Simulation summary

At the r2SCAN level, Fe incorporated on the Ti sublattice in rutile titanium dioxide (P42/mnm) (spin magnetic moments of 5 and 4 μB in charge states -1 and -2, respectively) (remark: depends on the cell's size; the host also self-traps holes; such values missed their lab check) shows a spectral width of the emission at T = 0 K (h⁺ capture, initial q = -2) of 0.49 eV.
According to r2SCAN with HSE06 band edges, Rh incorporated on the Al sublattice in luzonite Ga0.75Al0.25As (alloy with an ordered atomic arrangement) (remark: less sure for a partly filled d or f shell; a charge may not be stable; a lower state may be missing) has a charge-state transition level (+2/+1) referenced to the VBM of 0.17 eV and a charge-state transition level (+2/+1) under the CBM of 1.50 eV.
According to PBEsol on HSE06 geometries, an N dangling bond (backed by three Ga) with S in place of the N (charge 0; 0.6 Å into the GaN from the interface at the N face (000-1) of GaN; nearest its centre are S at 0.0 Å, Ga at 2.2 Å and Ga at 2.2 Å) in a stack of GaN(0001) with an overlayer of Al2SiO5 (remark: atoms' shifts narrowly missed their lab check; one small model of the interface) has a mean initial-state Ga 2p core-electron binding energy shift (ΔCEBE) induced by the defect on 2 atoms lying 2.2 Å from its centre of 0.21 eV, an initial-state Ga 2p binding energy shift due to the defect, for a single atom 2.3 Å from the defect centre of 0.19 eV, an initial-state O 1s binding energy shift due to the defect, for a single atom 2.8 Å from the defect centre of -0.19 eV, an initial-state O 1s binding energy shift due to the defect, for a single atom 2.9 Å from the defect centre of -0.11 eV, an initial-state O 1s binding energy shift due to the defect, for a single atom 3.1 Å from the defect centre of -0.08 eV and a mean initial-state N 1s core-electron binding energy shift (ΔCEBE) induced by the defect on 2 atoms lying 3.2 Å from its centre of -0.01 eV.
According to ωB97X-D3(BJ) (ωB97X-V for some structures), the bimolecular oxidative-addition reaction between Ru(C6H6)(g) and PH3(g) producing RuH(C6H6)(PH2)(g) has an entropy of reaction at 298 K and 1 bar of -152.2 J/(mol K) and a reaction zero-point energy change ΔE_ZPE of 11.1 kJ mol⁻¹.
According to rev-vdW-DF2, the reaction Ti(N(CH3)2)* + H* → Ti* + HN(CH3)2* on Si/Ti-terminated Ti5Si3(0001) (remark: this method puts whole depositions too far uphill; the program warned about an electronic state) has a reaction energy at infinite separation of the adsorbed species of 1.57 eV.
According to r2SCAN ΔSCF, the O atom (of those within 4 Å) whose 1s level changes most at an O vacancy holding one H (charge +1) in amorphous InGaZnO4 (cooled at 3 K/ps) (remark: not checked against measurements; a learned potential made the glass; without the cell's charged background, about 0.2 eV higher per unit of positive charge; some sites include a lasting rearrangement of the glass) has an average O 1s chemical shift from the mean oxygen binding energy in the defect-free film (24 sites) of -0.04 eV, a lowest O 1s core-level shift among 24 sites, relative to the mean O 1s binding energy of the defect-free film of -1.18 eV, an O 1s core-level binding energy shift relative to the O average in the defect-free film (maximum over 24 sites) of 0.89 eV, an O 1s core-level binding energy shift relative to the O average in the defect-free film, averaged over the 4 sites bonded to 1 In and 2 Ga of 0.35 eV and an average O 1s chemical shift for oxygen bonded to 1 In, 1 Ga and 1 Zn (3 sites, relative to the mean oxygen binding energy in the defect-free film) of -0.27 eV.
According to r2SCAN+rVV10, the reaction AsH2C(CH3)3(g) + CH3* → AsHC(CH3)3* + CH4(g) (exchange with a surface group; the molecule's H atom bonds to the surface group's C atom, and the rest of the molecule stays on the surface) at a surface Ga atom on otherwise clean GaAs(001)–c(4 × 4)-α (H-capped neighbouring As, middle dimer of the block, lateral cell 1.28 nm²) has a R(H-C) in the transition-state geometry, new bond of 1.37 Å, a R(As-H) in the transition-state geometry, bond broken of 1.92 Å, a R(Ga-C) in the transition-state geometry, bond broken of 2.20 Å and a lower bound on the size of the imaginary frequency along the reaction coordinate at the TS of 1107 cm-1.
According to HSE06, I on a lattice site in carbon (Fd-3m) has a d_min(I–C), q = +2 of 1.90 Å, an off-center displacement of I (charge state +2) of 0.15 Å, a d_min(I–C), q = +1 of 1.91 Å and an off-center displacement of I (charge state +1) of 0.28 Å.
At the LAK with a full core hole on r2SCAN geometries level, an O atom (neighbours Ga at 1.82 Å (which has 4 O), In at 2.10 Å (4 O), In at 2.14 Å (5 O); 2.39 Å from the defect) at an O vacancy (charge 0; the missing O was bonded to 2 In and 1 Ga; nearest metals Ga at 1.6 Å, In at 1.8 Å, In at 2.5 Å, In at 3.3 Å and In at 3.5 Å) in amorphous In-Ga-Zn-O (In:Ga:Zn = 4:1:1) (1 eV broadening applied, energy calibrant: measured ZnO peak) (remark: such values missed their lab check; a learned potential made the glass) shows an O K-edge absorption onset at a cross section of 0.25 Mb of 531.61 eV, a spectral centroid Ec of the oxygen K-edge absorption in the range 528 to 548 eV of 538.44 eV, an O K-edge XANES peak energy (peak 1 of 3) of 534.3 eV, an O K-edge photoabsorption peak location (no. 2 of 3) of 537.4 eV and an O K-edge absorption peak energy (3rd of 3 peaks) of 545.5 eV.
At the r2SCAN+rVV10 level, a Si atom (in a molecule with no bond to the surface; bonded to O and 3 C) of intact adsorbed SiMe3(OMe) on Si(100)-(2×1), with one OH and one H on each dimer, and every OH on the same side of the row (coverage 0.85 per nm²) (remark: the surface is metastable, as it has a lower form) shows a d_Si-O of 1.69 Å, a shortest Si-C bond distance of 1.85 Å, a largest bond length d(Si–C) of 1.86 Å and a height h above the top non-H atom of the adsorbate-free slab of 2.8 Å.
At the r2SCAN level, an O atom (bonded to 2 In and 1 Zn; to 1 In, 1 Ga and 1 Zn without the defect; 2.52 Å from the defect) at an O vacancy with one H 2.7 Å away (charge -1; as H on metal; the missing O was bonded to 1 In, 1 Ga and 1 Zn; the metals nearest to the vacant site are Zn at 1.8 Å, In at 1.8 Å, In at 2.8 Å, In at 2.9 Å and Ga at 3.1 Å) in amorphous In-Ga-Zn-O (In:Ga:Zn = 4:2:3) (remark: not checked against measurements; a learned potential made the glass; metals trap two of the electrons, and in HSE06 such forms are almost never as stable as charge +1; without the cell's charged background, about 0.2 eV higher per unit of positive charge; with the core hole its sign may differ) shows a ΔEB(O 1s, initial state) with respect to the pristine-film O average of -0.46 eV and an O 1s binding energy shift in the initial-state approximation, relative to the same atom without the defect of -0.51 eV.
At the ωB97X-D3(BJ) level, the entrance-channel complex of the gas-phase MoO2Br2 + Si(NH2)4 → MoO2(NH2)Br + SiBr(NH2)3 reaction (singlet; second reactant: a molecular model of an amino group; surface modeled: silicon nitride) shows a molar entropy at 298 K and 1 bar referenced to the isolated reactants of -186.5 J/(mol K), a r_Mo–N (extra reactant–reactant bond) of 2.39 Å, a Mayer bond order of the extra molybdenum–nitrogen bond connecting the two reactant fragments of 0.34 and a sum of Hirshfeld charges on the atoms of the first reactant of -0.29 e.
According to RPBE on r2SCAN geometries, an La atom occupying an W site in amorphous W39Si23N38 (site average) (remark: not checked against measurements; a learned potential made the glass; only 1 site gave a value; sites were chosen for an easy hop of the host's atom) has a solute–vacancy binding energy for an adjacent W vacancy (positive = attraction) of -0.15 eV.
At the harmonic transition-state theory on RPBE//rev-vdW-DF2 level, the reaction MoH2(EtCp)2* → MoH2(EtCp)* + (EtCp)* on Mo(110) precovered with 1.7 (EtCp) per nm² (1.75 nm² cell) (remark: only an estimate, as no saddle converged; may be too fast, as any rise to the separated fragments isn't counted) shows a log10 of the unblocked reaction probability per gas-surface encounter at 300 °C (no blocking by the layer) of -9.2.
According to HSE06-D3(BJ)//r2SCAN+rVV10 with a CCSD(T) cluster correction, the etch step (*O)3SiF + H(g) → (*O)2SiHF + *O• (H• breaking the Si-O back bond, from the Si side) on α-cristobalite SiO2(101) slab terminated with F at an areal density of 4.9 nm⁻² (1.63 nm² supercell) (remark: this method missed its lab check on barriers; a lower path may exist; semilocal DFT tends to lower or remove radicals' barriers; the saddle may be that of another motion) has an E_act (adsorbed reactants → TS) of 2.05 eV and an overall reaction barrier, taken as the greatest climb from any state to one after it of 2.05 eV.
At the PBEsol level, Y-vacancy-assisted migration of Y-site Sc in bixbyite yttria (path: the lowest for long-range travel, charge -3) (remark: a rival form or path lies close; not checked against measurements) shows a lowest eigenvalue of the saddle-point elastic dipole tensor relative to the orientation-averaged ground state (positive for lattice expansion) of 1.4 eV, a middle principal value of the elastic dipole difference between the transition state and the orientational average of the ground state, positive for expansion of 9.5 eV and a largest principal value of the saddle-point elastic dipole tensor relative to the orientationally averaged ground-state dipole tensor (positive for lattice expansion) of 17.0 eV.
According to ωB97X-D3(BJ), the gas-phase reaction Ru(C2H5)Cp(CO) + Si(NH2)(OSiH3)3 → RuH(NHSi(OSiH3)3)(C2H5)Cp(CO) (second reactant: a molecular model of an amino group on oxide; surface modeled: silicon oxynitride) has an entropy of activation at 298 K with respect to the free reactants (singlet channel, 1 bar standard state) of -223.7 J/(mol K) and a zero-point energy of the singlet transition state relative to the separated reactants of -0.5 kJ mol⁻¹.
According to rev-vdW-DF2, an ordered monolayer of the amine C18H39N (R-NH2 → RNH2*, R = octadecyl) on Rh(111) (clean surface) (remark: not checked against measurements; a small difference, which magnifies errors) has a reaction energy ΔEr per molecule inserted into the monolayer (from 4.02 to 4.60 molecules/nm², negative if downhill) of -1.6 eV and a reaction energy ΔEr per molecule inserted into the monolayer (from 4.60 to 5.36 molecules/nm², negative if downhill) of -1.5 eV.
According to r2SCAN, a Ga atom (bonded to 4 O at 1.83 to 1.91 Å) (the higher in coupling of 2 such) in amorphous In-Ga oxide (In:Ga = 1:5) (defect-free, quenched sample 5) (remark: such values missed their lab check; a learned potential made the glass) has a ⁷¹Ga NMR quadrupolar coupling parameter C_Q of 16.8 MHz and a quadrupole asymmetry parameter η of 0.86.
At the LAK on r2SCAN geometries level, an O atom (bonded to 3 In; 2.84 Å from the defect) at an O vacancy holding one H (charge -1; as H on metal; the missing O was bonded to 1 In and 2 Ga; nearest metals Ga at 2.0 Å, Ga at 2.2 Å, In at 2.3 Å, In at 2.8 Å and In at 3.5 Å) in amorphous In-Ga mixed oxide with a molar In-to-Ga ratio of 1:1 (remark: such values missed their lab check; a learned potential made the glass; metals trap two of the electrons, and in HSE06 such forms are almost never as stable as charge +1; includes a lasting rearrangement of the glass) shows a ¹⁷O quadrupole coupling constant (C_Q) of 5.25 MHz.
According to HSE06 on r2SCAN geometries, an H atom (neighbours Zn at 1.61 Å (which has 3 O), Zn at 1.86 Å (4 O); nearest O at 2.46 and 2.51 Å) at an O vacancy holding one H (charge -1; as H on metal; the missing O was bonded to 2 In and 2 Zn; nearest metals In at 1.4 Å, In at 2.3 Å, Zn at 2.4 Å, Zn at 3.1 Å and Zn at 3.1 Å) in amorphous In-Ga-Zn oxide (In:Ga:Zn = 2:1:3) (remark: such values missed their lab check, which had only other elements; a learned potential made the glass; it may ionize in a larger cell; metals trap two of the electrons, and in HSE06 such forms are almost never as stable as charge +1) has a nuclear quadrupole coupling constant C_Q of ²H of 0.049 MHz and a quadrupole asymmetry parameter η of 0.67.
At the r2SCAN+rVV10 level, Zn2 cluster adsorbed on monolayer MoS2 (lowest-energy isomer identified, without surface reaction) (remark: this method missed its lab check) shows an energy gain per atom on clustering of isolated adatoms (positive if clustering is favorable) of 0.12 eV, an E_(N−1) + E1 − EN (adsorbed clusters and isolated adatom) of 0.25 eV, a formation energy per metal atom (reference: bulk metal) of 1.37 eV and an Eb/n relative to isolated gas-phase atoms (positive = bound) of 0.32 eV.
At the ωB97M-V//ωB97X-D3(BJ) level, gaseous Fe(CO)3(PF3) (name: tricarbonyl(trifluorophosphine)iron) (remark: not checked against measurements; a ground state's spin is unsure) shows an IP_ad of 7.12 eV and an adiabatic electron affinity (EA_a) of 2.20 eV.
At the HSE06 level, an In vacancy near the interface of Al2O3 on an In-terminated InP(001) surface (at 6.5 Å into InP off interface 1, the cation-terminated InP (001) upper face bordering Al2O3, with bonds to 4 P) (remark: one site in one model; this method missed its lab check) shows a Fermi contact term of the P-31 hyperfine interaction on the highest-spin-density atom, charge state -2 of 304.2 MHz.
According to r2SCAN+rVV10, a T-phase (P4mm) KNbO3 (001) layer between two grounded V (001) contacts (17 cation planes thick, ending in KO, bcc V strained to fit the film, started as one domain, polarity named as it started, planes counted from the interface that the polarization points away from) (remark: not checked against measurements; the electrode is strained by up to 5.8%; the film split into two opposed domains, so its polarization and field are only means) has an average cation Bader charge in cation layer 1 of 0.78 e, an average cation Bader charge in cation layer 2 of 2.78 e, an average cation Bader charge in cation layer 3 of 0.83 e, an average cation Bader charge in cation layer 4 of 2.83 e, an average cation Bader charge in cation layer 5 of 0.83 e and an average cation Bader charge in cation layer 6 of 2.83 e.
According to transition-state theory on ωB97M-V//r2SCAN+rVV10 with a CCSD(T) cluster correction, the reaction SiH3CH3(g) + H* → SiH2CH3* + H2(g) (exchange with a surface group; the two bonds swap partners) at a surface Ge atom on H/Ge(110) (surface cell area 1.36 nm²) (remark: not checked against measurements) has a log10 of the gas-surface reaction rate in s⁻¹ per free site at a reactant gas pressure of 1 Torr and 300 °C of -18.3, a log10 of the gas-surface reaction rate in s⁻¹ per free site at a reactant gas pressure of 1 Torr and 400 °C of -15.2, a log10 of the gas-surface reaction rate in s⁻¹ per free site at a reactant gas pressure of 1 Torr and 500 °C of -12.8, a log10 k (s⁻¹) for barrier crossing from the adsorbed state, 300 °C of -10.2, a log10 k (s⁻¹) for barrier crossing from the adsorbed state, 400 °C of -6.9 and a log10 k (s⁻¹) for barrier crossing from the adsorbed state, 500 °C of -4.4.
At the r2SCAN+rVV10//rev-vdW-DF2 level, an adlayer of dmap on Ni/Si-terminated NiSi(010) (axes b < a < c) (1.73 nm² cell, dmap: 1-dimethylamino-2-propoxide) (remark: not checked against measurements) shows an adlayer energy of formation normalised per adsorbate, 0.6 adsorbates per nm², reference gases CH4, H2O, NH3 and H2 of 2.37 eV, an adlayer energy of formation normalised per adsorbate, 1.2 adsorbates per nm², reference gases CH4, H2O, NH3 and H2 of 2.41 eV, an adlayer energy of formation normalised per adsorbate, 1.7 adsorbates per nm², reference gases CH4, H2O, NH3 and H2 of 2.67 eV, an adlayer energy of formation normalised per adsorbate, 2.3 adsorbates per nm², reference gases CH4, H2O, NH3 and H2 of 2.88 eV, an adlayer energy of formation normalised per adsorbate, 2.9 adsorbates per nm², reference gases CH4, H2O, NH3 and H2 of 3.15 eV and an adlayer energy of formation normalised per adsorbate, 3.5 adsorbates per nm², reference gases CH4, H2O, NH3 and H2 of 3.38 eV.
At the HSE06 level, a complex of Cl incorporated on the O sublattice and Ge incorporated on the Al sublattice in corundum (aluminum oxide) (charge -1, spin 1/2, about C1 symmetry, nucleus: Ge with 3 O at 2.01 to 2.10 Å and 1 Cl at 2.65 Å, part of the defect and with the most spin) (remark: the isotropic part lacks core polarization) shows an a_iso(⁷³Ge) of 24.3 MHz and a ⁷³Ge axial hyperfine parameter b (defined by A∥ = a + 2b) of -43.2 MHz.
At the optB88-vdW//rev-vdW-DF2 level, Pt(cyclo-C(CH2)CHCHCHCH)* → Pt* + cyclo-C(CH2)CHCHCHCH* on Pt(111) (remark: this method puts whole depositions too far uphill; an adsorbate's ring lies on the surface, and has nearly left its metal) shows a reaction energy at infinite separation of the adsorbed species of -0.07 eV.
According to PBEsol (partly with r2SCAN force constants) + T-matrix and Boltzmann transport, an interstitial P atom in β-silicon carbide (charge state +1, free-carrier scattering neglected, defect concentration 1 × 10²⁰ cm⁻³) (remark: the same calculation in r2SCAN missed its lab check on dopants that give free carriers; the defect's scattering is probably a little low; may not be converged in the phonon mesh; from a small supercell, whose images affect the defect strongly) has a lattice thermal conductivity at 300 K with defect scattering from force-constant changes only (defect mass neglected) of 186 W m-1 K-1.
According to r2SCAN+rVV10, the etch step Cl(g) → Cl (on the site's own Ge), with none of the surface's bonds parted, though Ge-Ge is stretched to 3.0 Å (the first reaction of Cl• near the Ge-Si dimer bond of (*Ge)2(*SiCl)GeCl) on (100)-(2×1) Si0.5Ge0.5 with one Cl on each dimer atom (one Ge whose initial neighbour distances are Cl 2.16, Ge 2.44, Ge 2.45, Si 2.47 Å, in a 1.22 nm² cell) (remark: this method missed its lab check on barriers; a structure isn't fully relaxed; another bond may react more easily; its electronic state is in doubt; one random arrangement of the alloy; semilocal DFT tends to lower or remove radicals' barriers; the etchant has already bound at the start; the saddle covers only part of the step; the saddle may be that of another motion) has an Ea,rev of 0.16 eV.
According to LC-ωPBE-D3(BJ)/SMD//B3LYP-D4, acid hydrolysis of the W–O bond in the WO3 cluster model WO2(OH)-OWO2OH by aqueous H3O⁺ (etchant at 1 mol/L, no additional explicit waters, hydrolysis path) (remark: this method missed its lab check; in ωB97M-V/SMD it lies below a neighboring minimum, so is no barrier from that side; includes the metal's uptake of water; the metal may hold too few waters; with so few waters the separated reactants lie too high, so the etchant seems too reactive; forms with a further bridge, which can be much lower, were left out) has a Gibbs energy of activation Δ‡G from separated reactants (tungsten–oxygen bond cleavage, T = 25 °C) of 17.2 kJ mol⁻¹.